{"formula": "AgSnBi", "sg": "R-3m", "case": "neutral Ag interstitial, 24-atom cell, from the pure elements", "xc": "DFT (PBEsol)", "formation enthalpy [eV]": 0.02}
{"formula": "Sn4SiGe3", "sg": "Pmm2", "xc": "DFT (r2SCAN)", "average DOS within approximately ±0.4 eV of the Fermi level [states/eV per atom]": 0.099}
{"formula": "L12 MnPt3", "sg": "Pm-3m", "case": "Li substituting for Pt, 1 in 24", "xc": "PBEsol+DMFT", "highest long-lived on-site d-electron moment in the paramagnetic (PM) phase [μ_B]": 3.866, "maximum instantaneous local moment of a d shell [μ_B]": 3.985}
{"formula": "KLa2TaO6", "sg": "#146", "case": "molybdenum substitutional on tantalum (MoTa), 1-in-4 replacement", "xc": "DFT (PBEsol)", "ΔE_sub [eV]": 3.90}
{"formula": "orthorhombic TlO4Cl", "sg": "Pnma", "case": "(001) surface, 11.2 Å film", "xc": "HISS", "ionization potential [eV]": 9.05}
{"formula": "L12 NbRu3", "xc": "PET-MAD-S 1.6 (machine-learned potential)", "V/N [A^3/atom]": 14.5}
{"formula": "LaYS2", "sg": "#166", "case": "neutral lanthanum monovacancy (VLa), relative to the pure elements, supercell of 28 atoms", "xc": "optB88-vdW", "remark": "doubtful: it includes the strain energy of another functional's geometry", "formation enthalpy [eV]": 1.88}
{"formula": "TiTaIr2", "sg": "#123", "xc": "PET-OMat-S (machine-learned potential)", "bulk elastic modulus [GPa]": 241}
{"formula": "HfPtSi", "sg": "Pnma", "case": "Bi substituting for Hf, 1 in 8", "xc": "optPBE-vdW", "ΔE_sub [eV]": 4.33}
{"formula": "In2Sn7", "sg": "P-31m", "case": "(10-10) surface, 19.7 Å film", "xc": "hybrid DFT (HSE06)", "calculated VBM–CBM gap [eV]": 0.00}
{"formula": "Pd8AgZn2", "sg": "#12", "xc": "DFT (PBEsol)", "V/N [A^3/atom]": 14.5}
{"formula": "PbSnS2", "sg": "P-3m1", "case": "(10-10) surface, 11.9 Å film", "xc": "HISS", "remark": "doubtful: it includes the strain energy of another functional's geometry", "surface energy per unit area [J m⁻²]": 0.11}